DFT results

- MgAl (space group Pmma): DFT-PBE (remark: doubtful: it includes the strain energy of another functional's geometry) energy of mixing from Mg and Al in the P63/mmc structure -2.901 meV/atom